First-principles data

W (110), bare, tetrakis(dimethylamido)hafnium adsorbed on a full inhibitor layer of aniline (bound by aniline → C6H6N* + ½ H2; 2.0 per nm²), 1.48 nm² supercell
functional: r2SCAN+rVV10
remark: its electronic state is in doubt
shortest distance from the molecule's H to the surface's W: 2.43 Å
height of the precursor's Hf above the undisturbed layer's top heavy atom: 3.2 Å
net Bader charge of the adsorbed molecule: -0.02 e